{"compound": "orthorhombic InVO₄(011) surface", "method": "r2SCAN", "VBM depth below vacuum [eV]": 7.91}
{"compound": "tetragonal BaMnO₂(110) surface", "space_group": "I4̄2d, #122", "method": "r2SCAN", "VBM depth below vacuum [eV]": 2.19}